Computed values

We ran DFT (r2SCAN) on a Sc dopant on a Nb site in D022 NbAl$_{3}$ (I4/mmm) (11.1% Sc-doped) and found that its lattice constant a is 3.845 Å, its unit cell dimension c is 8.624 Å, its average distance from the dopant site to its 12 nearest neighbors is 2.852 Å and its volumetric strain based on volume per atom is 1.085 %.
When a Mn dopant on a Sn site in kesterite Cu$_{2}$ZnSnSe$_{4}$ (1/4 substitution) is calculated with DFT (r2SCAN), the lattice constant a is 5.680 Å, the unit cell dimension c is 11.29 Å, the average distance from the dopant site to its 4 nearest neighbors is 2.479 Å and the volumetric strain based on volume per atom is -1.450 %.
When Y substituting for Lu in Lu2Sn2O7 (Fd-3m) (1 in 8) is calculated with DFT (r2SCAN), the lattice constant a is 10.31 Å, the average distance from the dopant site to its 8 nearest neighbors is 2.423 Å and the volumetric strain based on volume per atom is 0.357 %.
When a P dopant on an As site (4-fold site) in As2 Ca1 Pd1 (P2$_{1}$/m) (1/16 substitution) is calculated with DFT (r2SCAN), the lattice constant a is 4.278 Å, the b-axis lattice constant is 4.679 Å, the unit cell dimension c is 8.548 Å, the average distance from the dopant site to its 4 nearest neighbors is 2.421 Å and the volumetric strain based on volume per atom is -0.657 %.
We ran DFT (r2SCAN) on a C dopant on a Ge site (site 7 of 7) in Ge7 Si6 Sn1 (Cm) (1/21 substitution) and found that its lattice constant a is 17.15 Å, its b-axis lattice constant is 3.935 Å, its unit cell dimension c is 9.630 Å, its average distance from the dopant site to its 4 nearest neighbors is 2.011 Å and its volumetric strain based on volume per atom is -3.158 %.
When a Ge dopant on an In site (site 1 of 3) in In3 N6 Sc2 Y1 (Pmm2) (1/6 substitution) is calculated with DFT (r2SCAN), the lattice constant a is 3.274 Å, the b-axis lattice constant is 4.671 Å, the unit cell dimension c is 9.758 Å, the average distance from the dopant site to its 6 nearest neighbors is 2.239 Å and the volumetric strain based on volume per atom is -1.103 %.
We ran DFT (r2SCAN) on a Ni dopant on an Ag site (site 2 of 3) in Ag5 Cu4 (C2/m) (1/20 substitution) and found that its lattice constant a is 4.075 Å, its b-axis lattice constant is 4.052 Å, its unit cell dimension c is 15.95 Å, its average distance from the dopant site to its 13 nearest neighbors is 2.772 Å and its volumetric strain based on volume per atom is -1.357 %.
When a Br dopant on a Se site in Cd2 Se4 Sn1 (I$\bar{4}$2m) (1/20 substitution) is calculated with hybrid DFT (HSE06), the lattice constant a is 6.127 Å, the unit cell dimension c is 11.45 Å, the average distance from the dopant site to its 3 nearest neighbors is 2.868 Å and the volumetric strain based on volume per atom is 0.889 %.
When a Ga dopant on a Si site in Mg2 O4 Si1 (P$\bar{3}$m1) (1/6 substitution) is calculated with DFT (r2SCAN), the lattice constant a is 5.941 Å, the unit cell dimension c is 4.829 Å, the average distance from the dopant site to its 4 nearest neighbors is 1.848 Å and the volumetric strain based on volume per atom is 1.158 %.
When PtOF2 (Pca21) is calculated with HSE06+D3, the lattice constant a is 4.907 Å, the b-axis lattice constant is 7.578 Å, the unit cell dimension c is 4.943 Å, the mass density is 8.999 g/cm3, the mean NN distance is 1.930 Å and the average interlayer distance d is 7.578 Å.
When an Ag dopant on a Hg site (next to 4 S) in Hg1 S3 Se1 Zn3 (P3m1) (12.5% Ag-doped) is calculated with DFT (r2SCAN), the lattice constant a is 3.925 Å, the unit cell dimension c is 26.09 Å, the average distance from the dopant site to its 4 nearest neighbors is 2.463 Å and the volumetric strain based on volume per atom is -0.475 %.
We ran DFT (r2SCAN) on a C dopant on a N site (site 7 of 8) in N8 Nb3 Ta4 Zr1 (P3m1) (4.17% C-doped) and found that its lattice constant a is 2.986 Å, its unit cell dimension c is 22.35 Å, its average distance from the dopant site to its 6 nearest neighbors is 2.202 Å and its volumetric strain based on volume per atom is 0.151 %.
When an As dopant on a Si site in Heusler-type Mn$_{3}$Si (1/8 substitution) is calculated with DFT (r2SCAN) (remark: doubtful: the cells may be in different spin or electronic states, so their differences needn't come from the stated change), the lattice constant a is 5.649 Å, the average distance from the dopant site to its 8 nearest neighbors is 2.452 Å and the volumetric strain based on volume per atom is 4.337 %.
When Co1 Fe7 (P4/mmm) is calculated with DFT (PBEsol), the lattice constant a is 3.955 Å and the unit cell dimension c is 5.597 Å.
We ran DFT (r2SCAN) on Pd substituting for Ni (12-fold site) in MgNi3 (P-4m2) (5.56% Pd) and found that its lattice constant a is 4.732 Å, its unit cell dimension c is 6.694 Å, its average distance from the dopant site to its 12 nearest neighbors is 2.614 Å and its volumetric strain based on volume per atom is 2.150 %.
We ran DFT (r2SCAN) on a Zr dopant on a Nb site in Hf1 Mo3 Nb2 (P4/mmm) (1/8 substitution) and found that its lattice constant a is 3.246 Å, its unit cell dimension c is 9.844 Å, its average distance from the dopant site to its 8 nearest neighbors is 2.828 Å and its volumetric strain based on volume per atom is 0.848 %.
We ran DFT (r2SCAN) on Cd2 Mg2 S3 Se1 (R3m) and found that its lattice constant a is 4.124 Å and its unit cell dimension c is 40.50 Å.
When an Ag dopant on a Si site in high-pressure clinoenstatite (MgSiO$_{3}$) (1/8 substitution) is calculated with hybrid DFT (HSE06), the lattice constant a is 9.586 Å, the b-axis lattice constant is 8.885 Å, the unit cell dimension c is 5.067 Å, the average distance from the dopant site to its 4 nearest neighbors is 2.044 Å and the volumetric strain based on volume per atom is 3.209 %.
When an Au dopant on a Ga site in chalcopyrite CuGaS$_{2}$ (I$\bar{4}$2d) (25% Au-doped) is calculated with DFT (r2SCAN), the lattice constant a is 5.305 Å, the unit cell dimension c is 10.75 Å, the average distance from the dopant site to its 4 nearest neighbors is 2.429 Å and the volumetric strain based on volume per atom is 1.701 %.
When In$_{\mathrm{Zn}}$ in kesterite CZGeS (I-4) (1 of 4 replaced) is calculated with DFT (r2SCAN), the lattice constant a is 5.358 Å, the unit cell dimension c is 10.62 Å, the average distance from the dopant site to its 4 nearest neighbors is 2.475 Å and the volumetric strain based on volume per atom is 2.934 %.
We ran DFT (r2SCAN) on Cr1 Ni1 Pt2 (P4/mmm) and found that its lattice constant a is 3.847 Å and its unit cell dimension c is 3.693 Å.
When Ga7 Pt4 Sr3 (P$\bar{1}$) is calculated with DFT (r2SCAN), the lattice constant a is 4.369 Å, the b-axis lattice constant is 8.368 Å and the unit cell dimension c is 8.630 Å.
We ran DFT (r2SCAN) on Mn2 Pt1 Ti1 (P4/mmm) and found that its lattice constant a is 3.861 Å and its unit cell dimension c is 3.959 Å.
We ran DFT (r2SCAN) on a Na dopant on a Pb site (next to 1 S and 5 Te) in Pb6 S1 Te5 (P$\bar{1}$) (1/12 substitution) and found that its lattice constant a is 4.528 Å, its b-axis lattice constant is 7.880 Å, its unit cell dimension c is 11.99 Å, its average distance from the dopant site to its 6 nearest neighbors is 3.214 Å and its volumetric strain based on volume per atom is -1.022 %.